Calculated properties

rSCAN gives beta-magnesium dichloride a calculated Eg^dir of 6.252 eV. In the lab, MgCl2 (R-3m) shows a band gap of 9.2 eV.
HSE06 gives lithium indium telluride (LiInTe2) [No. 156] a calculated Eg^dir of 0.696 eV. As measured, LiInTe2 (chalcopyrite, I-42d) has a band gap of 1.46 eV.
HSE06@PBE predicts that the (110) surface of chalcopyrite AgInS2 [I-42d] (4.1 Å film) has a calculated Eg^dir of 3.049 eV. As measured, bulk AgInS2 (tetragonal chalcopyrite, I-42d) has a band gap of 1.87 eV.
r2SCAN predicts that a Cd5S4Se(11-20) slab [No. 160] (slab thickness = 4.2 Å) has a calculated Eg^dir of 2.446 eV.